Simulation summary

NbTaN₂(010) surface (Imm2), 5.7-Å-thick slab | DFT-LDA | surface energy σ 3.72 J m-2
FeMo2 (P-3m1), (11-20) surface, 6.5 Å film | PET-OMat-S (machine-learned potential) | surface energy σ 2.57 J m-2
CuBiSeO(100) surface (P4/nmm), 3.9-Å-thick slab | PET-OMAD-S (machine-learned potential) | surface energy σ 0.46 J m-2
AlScO₃ perovskite(001) surface (Pnma), 9.9-Å-thick slab | GGA-PBE | surface energy σ 1.60 J m-2
GaAs(110) surface, 14.3-Å-thick slab | GGA-PBE | surface energy σ 0.57 J m-2 [measured: surface energy = 0.86 J/m² (zinc-blende, (110) face)]
hexagonal close-packed Pb(0001) surface, 17.5-Å-thick slab | GGA-PBE (remark: doubtful: it includes the strain energy of another functional's geometry) | surface energy σ 0.29 J m-2 [measured: Pb (Fm-3m): mean surface energy = 0.62 J/m² (high temperature, printed temperature unit doubtful)]
GeSiO₄(010) surface (Cc), 4.4-Å-thick slab | MACE-MPA-0 (machine-learned potential) | surface energy σ 0.47 J m-2
rock-salt YBi (Fm-3m), (001) surface, 9.5 Å film | revPBE (remark: doubtful: it includes the strain energy of another functional's geometry) | surface energy σ 0.42 J m-2
Fe₄ZrBaP₄(010) surface (C2/m), 7.7-Å-thick slab | GGA-PBEsol (remark: doubtful: it includes the strain energy of another functional's geometry) | surface energy σ 1.66 J m-2
PdPtGeSi(100) surface (Pmn2₁), 3.6-Å-thick slab | GGA-PBEsol | surface energy σ 1.22 J m-2
phenacite-type Ge₃N₄(0001) surface, 4.6-Å-thick slab | GGA-PBEsol | surface energy σ 2.23 J m-2
ZrN(101̄0) surface (P6₃/mmc), 8.2-Å-thick slab | GGA-PBEsol | surface energy σ 2.36 J m-2
Si₅C₃(010) surface (Cm), 8.0-Å-thick slab | vdW-DF-C09 (remark: doubtful: it includes the strain energy of another functional's geometry) | surface energy σ 1.50 J m-2
hcp Cu(0001) surface (P6₃/mmc), 4.1-Å-thick slab | GGA-PBE | surface energy σ 1.25 J m-2 [measured: Cu (Fm-3m): mean surface energy = 1.67 J/m² (near melting point)]
rutile CrO₂(001) surface (P4₂/mnm), 4.4-Å-thick slab | MACE-MPA-0 (machine-learned potential) | surface energy σ 1.82 J m-2
SnZnN₂(112̄0) surface (R3m), 6.8-Å-thick slab | GGA-PBEsol (remark: doubtful: it includes the strain energy of another functional's geometry) | surface energy σ 1.43 J m-2
AuTl2 (I4/mcm), (101) surface, 8.9 Å film | SevenNet-0 (machine-learned potential) | surface energy σ 0.19 J m-2
α-Ti(0001) surface (P6₃/mmc), 18.6-Å-thick slab | GGA-PBE | surface energy σ 1.97 J m-2 [measured: Ti (P63/mmc): mean surface energy = 1.7 J/m²]
CuPt-ordered AlGaAs₂(112̄0) surface, 8.0-Å-thick slab | DFT-LDA (remark: doubtful: it includes the strain energy of another functional's geometry) | surface energy σ 0.88 J m-2
Zn4SSe3 (R3m), (11-20) surface, 9.8 Å film | GGA-PBEsol | surface energy σ 0.42 J m-2
Sn₂Li₅(0001) surface (R3̄m), 6.6-Å-thick slab | r²SCAN (remark: doubtful: it includes the strain energy of another functional's geometry) | surface energy σ 0.73 J m-2
ZrHfC₂(110) surface (P4/mmm), 7.0-Å-thick slab | PET-OMAD-S (machine-learned potential) | surface energy σ 1.87 J m-2
Ti₂HfN₃(101̄0) surface (P3̄m1), 7.9-Å-thick slab | SCAN (remark: doubtful: it includes the strain energy of another functional's geometry) | surface energy σ 2.75 J m-2
CuNi(100) surface (C2/m), 9.9-Å-thick slab | EAM (force field) | surface energy σ 1.86 J m-2